compound	space group	system	method	remark	result	measured
Zn$_{2}$SiO$_{4}$ phase II	-	Ag at the Zn position (AgZn), substitution level 1/8	PBE+D3	-	net spin moment of the cell 1 μB; largest spin moment on one atom 0.383 μB	-
VO$_{2}$(R)	-	(0 0 1) facet, 4.3 Å thick	GGA-PBE	-	work function 4.93 eV	VO2 (P21/c): work function = 4.81 eV
Co1 Ni1 Si4	-	(100)-cut slab, around 8 Å thick, {110} surface in the parent cubic setting, substitutional Pt on the outermost Co sites	GGA-PBEsol	-	density of states within about 0.2 eV of the Fermi level 0.149 states/eV per atom	-
2H-GaP	-	Cd at the Ga position (CdGa), with 12.5% cadmium	GGA-PBEsol	-	lattice constant a 3.847 Å; lattice constant c 6.405 Å; mean distance from the doped site to its 4 nearest neighbours 2.477 Å; change in volume per atom 2.416 %	-
Bi2 Se1	P$\bar{3}$m1	-	DFT-LDA	doubtful	density of states within about 0.4 eV of the Fermi level 0.550 states/eV per atom	-
C2 Si1	P3m1	(11$\bar{2}$0) facet, 4.4 Å thick	Tersoff (force field)	-	surface energy 1.65 J/m²	-
rocksalt BaTe	Fm$\bar{3}$m	(1 1 0) facet, 4.9 Å thick	PET-OMAD-S+D3(BJ) (machine-learned potential)	-	surface energy 0.63 J/m²	-
Ga1 In1 S1 Se1	P$\bar{3}$m1	-	PBE+D3	-	calculated smallest direct gap 0.639 eV	-
As1 Mo1	-	(001)-cut slab, about 10 Å thick, with tantalum in place of the outermost molybdenum	GGA-PBE	-	mean distance to the nearest neighbour 2.524 Å; height between the outermost atoms 8.274 Å; distance from a replaced site to the nearest atom of the rest of the film 2.467 Å	-
K1 Nb1 O6 P1 Sr1	F$\bar{4}$3m	neutral H interstitial ($\mathrm{H_{i}}$), 40-atom simulation cell, with respect to the elemental phases	r²SCAN	-	defect formation energy 1.78 eV	-
C1 Ge4 Sn1	P3m1	(11$\bar{2}$0) facet, 7.7 Å thick	r²SCAN	-	work function 4.31 eV	-
C1 Ge1 Si2	R3m	neutral Ge on the Si site (GeSi) (next to 1 C), 28-atom simulation cell, with respect to the elemental phases	DFT-LDA	doubtful: it includes the strain energy of another functional's geometry	defect formation energy 0.51 eV	-